{"compound": "ScMoC2", "system": "film, in (11-20) orientation,, ≈8-Å-thick layer with the outermost Sc substituted by Lu, indices in the ordered crystal's lattice basis", "method": "DFT-PBEsol", "magnetic moment per atom [μB/atom]": 0.11}